{"compound": "ordered Cd0.5Hg0.5Te", "space_group": "P3m1", "system": "(11-20) surface, 6.9 Å film", "method": "HSE06", "conduction band minimum below the vacuum level [eV]": 3.65}
{"compound": "RbClF", "space_group": "I4/mmm", "method": "PBEsol", "remark": "without LO-TO splitting", "ω_max(Γ) [cm-1]": 425}
{"compound": "SnNiPdTi", "space_group": "F-43m", "system": "neutral Ni on the Pd site (NiPd), 32-atom cell, from the pure elements", "method": "LDA", "remark": "doubtful: it includes the strain energy of another functional's geometry", "ΔEf [eV]": 0.37}
{"compound": "GaTl2LiF6", "space_group": "P-3m1", "system": "(11-20) surface, 5.9 Å film", "method": "HSEsol", "calculated direct gap Eg,dir [eV]": 5.934}